Simulation summary

Q: What does B3LYP-D4/C-PCM give for Si–O bond cleavage in the silicon oxynitride cluster model SiF3-OSi(NH2)3 by HF in aqueous solution (3 further explicit waters, etchant at 1 mol/L, associative path) (remark: this method missed its lab check)?
A: The Gibbs energy rise at 25 °C (between the two points that set ωB97M-V's barrier) is 32.8 kJ/mol.

Task: estimate the B3LYP-D4/C-PCM result for the aqueous cleavage of the Ge-H bond of GeH(GeH3)F-H (a cluster model of germanium) by F⁻ (3 further explicit waters, etchant at 1 mol/L, associative path) (remark: this method missed its lab check; a lower path may exist; ωB97M-V's barriers for Ge and SiGe are far above those from measured etch rates).
Answer: Gibbs energy rise at 25 °C (between the two points that set ωB97M-V's barrier) 165.4 kJ/mol

Task: estimate the B3LYP-D4/C-PCM result for the aqueous cleavage of the B-O bond of BF2-OSi(OH)3 (a cluster model of borosilicate glass) by OH⁻ with N(CH3)4⁺ (3 further explicit waters, etchant at 1 mol/L, its parts already together, associative path) (remark: this method missed its lab check).
Answer: Gibbs energy rise at 25 °C (between the two points that set ωB97M-V's barrier) 95.7 kJ/mol

Q: What does B3LYP-D4/C-PCM give for the aqueous cleavage of the In-As bond of In(OH)2(H2O)-AsH2 (a cluster model of InAs) by water (4 further explicit waters, in pure water, hydrolysis) (remark: this method missed its lab check; the metal has fewer neighbors than in many solids, so may react far more easily than its film; the metal may hold too few waters; ωB97M-V's barriers on metals are below measured ones)?
A: The Gibbs energy rise at 25 °C (between the two points that set ωB97M-V's barrier) is 98.3 kJ/mol.

Task: estimate the B3LYP-D4/C-PCM result for the Si-O bond-breaking step in wet etching of Zr silicate by aqueous HF (cluster model SiF3-OZr(OH)3) (3 further explicit waters, etchant at 1 mol/L, associative path) (remark: this method missed its lab check; the metal has fewer neighbors than in many solids, so may react far more easily than its film; the metal may hold too few waters; forms with a further bridge, which can be much lower, were left out).
Answer: Gibbs energy rise at 25 °C (between the two points that set ωB97M-V's barrier) 41.7 kJ/mol

Task: estimate the B3LYP-D4/C-PCM result for OH⁻-induced rupture of the Si–Si bond in the model SiGe cluster Si(OH)3-Si(SiH3)(GeH3)2 in water (3 further explicit waters, etchant at 1 mol/L, associative path) (remark: this method missed its lab check).
Answer: Gibbs energy rise at 25 °C (between the two points that set ωB97M-V's barrier) 67.1 kJ/mol

Task: estimate the B3LYP-D4/C-PCM result for aq. Br2 oxidation of Al(OH)2(H2O)-PH2 (Al-P bond, AlP cluster model) (3 further explicit waters, etchant at 1 mol/L, multistep oxidation) (remark: this method missed its lab check; rough, as its top isn't a saddle; the metal has fewer neighbors than in many solids, so may react far more easily than its film; the metal may hold too few waters; ωB97M-V's barriers on metals are below measured ones).
Answer: Gibbs energy rise at 25 °C (between the two points that set ωB97M-V's barrier) -5.4 kJ/mol

Task: estimate the B3LYP-D4/C-PCM result for aq. H2SO5 oxidation of Ge(OH)3-SiH3 (Ge-Si bond, SiGe cluster model) (3 further explicit waters, etchant at 1 mol/L, its parts already together, multistep oxidation) (remark: this method missed its lab check; ωB97M-V's barriers for Ge and SiGe are far above those from measured etch rates).
Answer: Gibbs energy rise at 25 °C (between the two points that set ωB97M-V's barrier) 55.7 kJ/mol